According to r²SCAN, a neutral Pd-on-Ni antisite in Pd3Ni in P4/mmm (32-atom cell) has a mean outward shift of the defect site's first shell of neighbours of 0.040 Å and a largest shift of a host atom of 0.064 Å. At the r²SCAN level, a neutral gold-site vacancy (next to 2 Ag, 8 Au and 2 Zr) in monoclinic intermetallic ZrAu6Ag in C2/m, #12 (supercell size: 32 atoms) shows a mean outward shift of the defect site's first shell of neighbours of -0.057 Å and a largest shift of a host atom of 0.114 Å. At the HSE level, a neutral cadmium-site vacancy (site 3 of 5) in orthorhombic Cd5ZnSe5Te in Pmm2, #25 (supercell size: 24 atoms) shows a mean outward shift of the defect site's first shell of neighbours of -0.391 Å and a largest shift of a host atom of 1.199 Å. At the r²SCAN level, a neutral Rh vacancy in Ta3V3Rh2 in R32 (32-atom cell) shows a mean outward shift of the defect site's first shell of neighbours of 0.000 Å and a largest shift of a host atom of 0.071 Å. At the r²SCAN level, a neutral N vacancy (next to 1 Nb, 1 Ta and 4 Zr) in Zr4TaNb3N8 in Amm2 (32-atom cell) shows a mean outward shift of the defect site's first shell of neighbours of 0.019 Å and a largest shift of a host atom of 0.075 Å. According to r²SCAN, a neutral ruthenium-site vacancy in tetragonal intermetallic Y3Ru2Ni in P4/mmm, #123 (supercell size: 24 atoms) has a mean outward shift of the defect site's first shell of neighbours of 0.013 Å and a largest shift of a host atom of 0.069 Å. At the r²SCAN level, a neutral gallium-site vacancy in tetragonal In2GaTe2Se in I4mm, #107 (supercell size: 30 atoms) shows a mean outward shift of the defect site's first shell of neighbours of 0.056 Å and a largest shift of a host atom of 0.157 Å. According to r²SCAN, a neutral silver-site vacancy (next to 12 Ag) in cubic intermetallic CrAg7 in Fm-3m, #225 (supercell size: 32 atoms) has a mean outward shift of the defect site's first shell of neighbours of -0.039 Å and a largest shift of a host atom of 0.039 Å. According to r²SCAN, a neutral silver-site vacancy (next to 5 Ag and 7 Pt) in trigonal intermetallic Pt2Ag in P3, #143 (supercell size: 36 atoms) has a mean outward shift of the defect site's first shell of neighbours of -0.053 Å and a largest shift of a host atom of 0.087 Å. According to HSE, a neutral Te vacancy (site 7 of 7) in Cd6ZnTe7 in R3m (42-atom cell) has a mean outward shift of the defect site's first shell of neighbours of -0.390 Å and a largest shift of a host atom of 0.794 Å. According to r²SCAN, a neutral Ir-on-Zr antisite (14-fold site) in ZrIr in P21/m (32-atom cell) has a mean outward shift of the defect site's first shell of neighbours of -0.037 Å and a largest shift of a host atom of 0.270 Å. At the r²SCAN level, a neutral lanthanum-site vacancy (7-fold site) in orthorhombic lanthanum nickel sulfide (La2NiS) in Cmcm, #63 (supercell size: 32 atoms) shows a mean outward shift of the defect site's first shell of neighbours of 0.075 Å and a largest shift of a host atom of 0.188 Å. According to r²SCAN, a neutral Ga-on-As antisite (next to 2 Al and 2 Ga) in Ga4Al3As7 in R3 (56-atom cell) has a mean outward shift of the defect site's first shell of neighbours of -0.007 Å and a largest shift of a host atom of 0.042 Å. At the GGA-PBEsol level, a neutral manganese-site vacancy in cubic intermetallic TiMnFePt in F-43m, #216 (supercell size: 32 atoms) shows a mean outward shift of the defect site's first shell of neighbours of -0.015 Å and a largest shift of a host atom of 0.039 Å. According to r²SCAN, a neutral gallium-site vacancy (9-fold site) in tetragonal intermetallic CaCoGa6 in P4/mmm, #123 (supercell size: 32 atoms) has a mean outward shift of the defect site's first shell of neighbours of -0.139 Å and a largest shift of a host atom of 1.148 Å. According to r²SCAN, a neutral Ce-on-Ni antisite in CeNi2Si2 in I4/mmm (25-atom cell) has a mean outward shift of the defect site's first shell of neighbours of 0.349 Å and a largest shift of a host atom of 0.350 Å. At the r²SCAN level, a neutral O vacancy (site 3 of 7) in Rb2Ti6O13 in C2/m (42-atom cell) shows a mean outward shift of the defect site's first shell of neighbours of 0.186 Å and a largest shift of a host atom of 0.198 Å. According to r²SCAN, neutral antisite niobium on the palladium sublattice in tetragonal intermetallic NbPd2Al in P4/mmm, #123 (supercell size: 32 atoms) has a mean outward shift of the defect site's first shell of neighbours of 0.027 Å and a largest shift of a host atom of 0.055 Å. According to r²SCAN, neutral antisite tin on the calcium sublattice in hexagonal intermetallic Ca3CoIn3Sn2 in P-62m, #189 (supercell size: 27 atoms) has a mean outward shift of the defect site's first shell of neighbours of -0.085 Å and a largest shift of a host atom of 0.459 Å. At the r²SCAN level, a neutral Bi vacancy (site 1 of 4) in CaLa2Bi9 in P4/mmm (24-atom cell) shows a mean outward shift of the defect site's first shell of neighbours of -0.060 Å and a largest shift of a host atom of 0.165 Å. According to r²SCAN, a neutral barium-site vacancy in tetragonal intermetallic Ba2In7Al in P-4m2, #115 (supercell size: 30 atoms) has a mean outward shift of the defect site's first shell of neighbours of -0.032 Å and a largest shift of a host atom of 0.331 Å. According to r²SCAN, neutral antisite titanium on the palladium sublattice (site 2 of 4) in tetragonal intermetallic YTi2Pd9 in P4/mmm, #123 (supercell size: 24 atoms) has a mean outward shift of the defect site's first shell of neighbours of 0.011 Å and a largest shift of a host atom of 0.088 Å. At the r²SCAN level, a neutral antimony-site vacancy (4-fold site) in monoclinic barium platinum antimonide (BaPt2Sb2) in C2/m, #12 (supercell size: 40 atoms) shows a mean outward shift of the defect site's first shell of neighbours of 0.197 Å and a largest shift of a host atom of 0.213 Å. At the r²SCAN level, a neutral molybdenum-site vacancy in tetragonal intermetallic TiNbMo2Al12 in I4/mmm, #139 (supercell size: 32 atoms) shows a mean outward shift of the defect site's first shell of neighbours of -0.029 Å and a largest shift of a host atom of 0.103 Å. According to r2SCAN+D3(BJ), neutral antisite selenium on the platinum sublattice (site 1 of 3) in trigonal Sn2Pt3SSe9 in P3m1, #156 (supercell size: 45 atoms) has a mean outward shift of the defect site's first shell of neighbours of 0.136 Å and a largest shift of a host atom of 0.225 Å. At the r2SCAN+D3(BJ) level, a neutral gallium-site vacancy (site 6 of 6) in trigonal Ga6Se5S in P3m1, #156 (supercell size: 36 atoms) shows a mean outward shift of the defect site's first shell of neighbours of -0.605 Å and a largest shift of a host atom of 1.161 Å. At the r²SCAN level, a neutral iridium-site vacancy (site 1 of 2) in triclinic intermetallic BaLa8Ir4 in P-1, #2 (supercell size: 26 atoms) shows a mean outward shift of the defect site's first shell of neighbours of 0.053 Å and a largest shift of a host atom of 0.100 Å. At the r²SCAN level, a neutral palladium-site vacancy in tetragonal intermetallic Y4Rh3Pd in P4/mmm, #123 (supercell size: 32 atoms) shows a mean outward shift of the defect site's first shell of neighbours of -0.025 Å and a largest shift of a host atom of 0.026 Å. At the r²SCAN level, a neutral Nb vacancy in TiNbSi4 in C2/m (36-atom cell) shows a mean outward shift of the defect site's first shell of neighbours of -0.122 Å and a largest shift of a host atom of 0.177 Å. At the GGA-PBEsol level, neutral antisite cobalt on the zinc sublattice in monoclinic cobalt zinc oxide (CoZnO2) in Pc, #7 (supercell size: 32 atoms) shows a mean outward shift of the defect site's first shell of neighbours of -0.022 Å and a largest shift of a host atom of 0.057 Å. At the r²SCAN level, a neutral gallium-site vacancy (site 2 of 5) in triclinic Ga5Al3P5As3 in P1, #1 (supercell size: 32 atoms) shows a mean outward shift of the defect site's first shell of neighbours of 0.011 Å and a largest shift of a host atom of 0.516 Å. According to r²SCAN, a neutral nickel-site vacancy in tetragonal intermetallic MgRh4NiIn2 in P4/mmm, #123 (supercell size: 32 atoms) has a mean outward shift of the defect site's first shell of neighbours of 0.053 Å and a largest shift of a host atom of 0.055 Å.